Compound, Symmetry, System, Method, Remark, Result
Pb2MgZnSe4 (lead magnesium zinc selenide), Pm, -, DFT-PBEsol, -, volume 30 Å³/atom
Ba2Li6In intermetallic, P-3m1, +1.5% axial strain in the [0001] direction, DFT-PBEsol, "doubtful: the k-mesh, or the interpolation on it, may be too coarse", "density of states within about 0.2 eV of the Fermi level 0.588 states/eV per atom; energy relative to the unstrained cell 0.056 meV/atom; uniaxial stress, positive in tension 0.224 GPa"